DFT results

HSE06 run on SiAs2, neutral V_As defect (site 3 of 4) in a sheet, 48-atom cell, As-rich growth conditions finished: formation energy = 2.26 eV
HSE12s run on KSnFBr2 (space group P21/m, monoclinic) finished: calculated band gap = 3.65 eV
PBEsol run on (1 0 0)-oriented GaAl2As3 surface (space group Cmc21, orthorhombic), 12.0 Å thick film finished: ionization energy = 5.30 eV
r²SCAN+SOC run on Mg5In2Ga (space group C2/m), neutral Mg vacancy (next to 4 Ga and 8 Mg), 32-atom cell finished: density of states within about 0.4 eV of the Fermi level = 0.352 states/eV per atom
HISS+SOC run on SnPtO4 (space group Cmmm), (010) surface, 13.2 Å film finished: calculated smallest direct gap = 1.664 eV
PBEsol run on (1 1 0)-oriented Pd2AuBi surface (space group Fm-3m, cubic), 7.0 Å thick film finished: calculated band gap = 0.00 eV
HSE06 run on Cd4Zn4S5Te3 (space group P3m1, trigonal), neutral V_Te defect (next to 1 Cd and 3 Zn), vs. pure elements, 48 atoms/cell finished: formation energy = 3.14 eV
MACE-MPA-0+D3(BJ) (machine-learned potential) run on SnLa2PbO6 (space group R3, rhombohedral) finished: formation energy = -2.63 eV/atom